Calculated properties

Li3As in P63/mmc
functional: HSE06@PBE
computed band gap: 1.20 eV

Cd3HgS3Se in P3m1
functional: HSE06
computed band gap: 1.34 eV

MnTe in Fm-3m, under 3 GPa
functional: r2SCAN
net magnetic moment μ: 2.41 μ_B/atom

GaSbPAs in R3m, constrained to the GaAlPAs lattice
functional: PBEsol+D3(BJ)
electronic density of states near the Fermi level (within about 0.2 eV): 0.495 states/eV per atom
average Fermi velocity: 7.609 10⁵ m/s

CrCaSiO5 in C2/c
functional: PBE+U
formation energy per atom: -2.92 eV/atom

Zn2CoO3 in Cmc21, nonmagnetic calculation
functional: PBE
cell parameter a: 3.251 Å
unit-cell parameter b: 16.46 Å
unit-cell edge length c: 5.185 Å
ρ: 5.689 g/cc
mean nearest-neighbour distance: 1.948 Å

HfNI, free-standing 2D crystal, -1% in-plane biaxial strain
functional: HSEsol
computed direct band gap: 2.937 eV

murdochite-type MnNi6O8
functional: LDA
remark: not the ground state
electronic density of states near the Fermi level (within about 0.4 eV): 1.210 states/eV per atom
largest atomic spin magnetic moment: 0.003 Bohr magnetons

Co2FeMn in P2/m
functional: PBE
formation energy per atom: 0.06 eV/atom

TiSnO2Se in Pmm2, under 10 GPa
functional: PBEsol
maximum first-shell bond length around selenium: 2.743 Å
relative volume variation: -14.82 %

ordered Ba0.5Sr0.5HfO3 in P4/mmm, [001] axis strained uniaxially by -2.4%
functional: PBEsol
total energy per atom referenced to zero strain: 9.365 meV/atom
uniaxial stress (tension positive): -9.029 GPa

AlIn2N3 in Cmc21, [010] axis strained uniaxially by -2%
functional: PBEsol
maximum first-shell bond length around indium: 2.161 Å
average Poisson strain: 0.604 %